When HfWMn4 (F-43m, cubic) (+4.5% axial strain along [111] at fixed cross-section) is calculated with r²SCAN, the uniaxial stress, positive in tension is 15.14 GPa. We ran r²SCAN on TiCr2 (Fd-3m, cubic) (+2.4% axial strain along [111] at fixed cross-section) and found that its uniaxial stress, positive in tension is 7.452 GPa. We ran r²SCAN on MoMnIrGe (F-43m) (-1% uniaxial strain along [001]) (remark: doubtful) and found that its uniaxial stress, positive in tension is -2.161 GPa. We ran r²SCAN+D3(BJ) on C4H6AuF6N2P (Pa-3) (+2% uniaxial strain along [110], other dimensions held) and found that its uniaxial stress, positive in tension is 0.324 GPa. We ran GGA-PBEsol on CuZnO2 (P3m1, trigonal) (-2% uniaxial deformation along [1-100]) (remark: doubtful) and found that its uniaxial stress, positive in tension is -1.699 GPa. We ran GGA-PBEsol on Lu3ScSb4 (Pm-3m, cubic) (-3% uniaxial deformation along [111]) and found that its uniaxial stress, positive in tension is -1.569 GPa. When ScNiGa (P-62m, hexagonal) (+1.5% uniaxial deformation along [1-100]) is calculated with GGA-PBEsol, the uniaxial stress, positive in tension is 1.679 GPa. We ran GGA-PBEsol on W3Au (Pm-3n, cubic) (-1.6% uniaxial deformation along [111]) and found that its uniaxial stress, positive in tension is -1.781 GPa. When manganese diboride (P6/mmm, hexagonal) (+1.2% uniaxial deformation along [0001]) is calculated with LDA, the uniaxial stress, positive in tension is 3.373 GPa. We ran AM05 on Rb3ReO4 (Imm2, orthorhombic) (+2.4% axial strain along [001] at fixed cross-section) and found that its uniaxial stress, positive in tension is 0.571 GPa. When Ti4Mn3Rh (P4/mmm) (-4.5% uniaxial strain along [110], other dimensions held) is calculated with r²SCAN, the uniaxial stress, positive in tension is -15.34 GPa. When Sn2WMoS8 (P3m1, trigonal) (-1% uniaxial deformation along [1-100]) is calculated with rev-vdW-DF2, the uniaxial stress, positive in tension is -1.732 GPa. We ran r²SCAN on orthorhombic-I hafnia (Pbca, orthorhombic) (+2% uniaxial deformation along [100]) and found that its uniaxial stress, positive in tension is 7.125 GPa. When Sc2Cu2Ga (P4/mbm, tetragonal) (-1.2% uniaxial deformation along [110]) is calculated with r²SCAN, the uniaxial stress, positive in tension is -1.454 GPa. We ran BEEF-vdW on Zr3InN (Pm-3m, cubic) (-1% uniaxial deformation along [001]) and found that its uniaxial stress, positive in tension is 1.006 GPa. When K2PbCd2Te4 (C2/m) (+2% uniaxial strain along [100], other dimensions held) is calculated with GGA-PBEsol, the uniaxial stress, positive in tension is 0.819 GPa.